According to DFT (r2SCAN), the (100) facet of tetragonal AlSb (aluminium antimonide) (space group I-4m2, tetragonal) (thickness t = 13.7 Å) (remark: doubtful: it includes the strain energy of another functional's geometry) has a surface energy of 0.5 J/m2. According to PBE+D3, orthorhombic Mg<sub>2</sub>SnO<sub>4</sub> (magnesium orthostannate) (space group Pbam, orthorhombic) (remark: doubtful: it includes the strain energy of another functional's geometry) has a formation energy of -2.3 eV/atom.